gas-phase ion-pair formation e⁻ + TaCl(OEt) → TaCl⁻ + OEt⁺ (rearranged) + e⁻ / B2GP-PLYP-D3(BJ)//ωB97X-D3(BJ) (remark: not checked against measurements; a ground state's spin is unsure) / thermochemical threshold energy at 0 K 10.73 eV
the gas-phase ion-pair formation e⁻ + HfCl(NH2)3 → Hf(NH2)3⁺ + Cl⁻ + e⁻ / B2GP-PLYP-D3(BJ)//ωB97X-D3(BJ) (remark: not checked against measurements) / thermochemical threshold energy at 0 K 7.81 eV
the gas-phase ion-pair formation e⁻ + SnH3(NHtBu) → SnH3⁻ + NHtBu⁺ (rearranged) + e⁻ / PBE0-D3(BJ)//ωB97X-D3(BJ) (remark: not checked against measurements) / thermochemical threshold energy at 0 K 5.86 eV
gas-phase dissociative ionization e⁻ + SbCl2(NMe2) → SbCl(NMe2) + Cl⁺ + 2 e⁻ / PBE0-D3(BJ)//ωB97X-D3(BJ) (remark: not checked against measurements) / thermochemical threshold energy at 0 K 16.47 eV